According to RPBE, a (010)-oriented surface of S-phase Al₂CuMg has an adsorption energy of whole N2 in RPBE of -0.07 eV.